DFT results

Task: estimate the r²SCAN+rVV10 result for Sr2Mg12Mn4Rh9Pd8 (R3m).
Answer: density 7.15 g/cm³, energy above competing phases 56 meV/atom, cohesive energy 4.15 eV/atom and states at Fermi level 0.38 per eV per atom

Q: What does r2SCAN give for ScNbFeAl3 (R-3m)?
A: The density is 4.74 g/cm³, the cohesive energy is 4.73 eV/atom and the states at Fermi level is 0.457 per eV per atom.

Q: What does r2SCAN give for CeAl2N3 (Cmc21)?
A: The density is 5.03 g/cm³, the energy above competing phases is 102 meV/atom and the cohesive energy is 5.81 eV/atom.

Task: estimate the r²SCAN+rVV10 result for potassium cadmium trifluoride (Pnma).
Answer: density 4.66 g/cm³, energy above competing phases 11 meV/atom and cohesive energy 3.70 eV/atom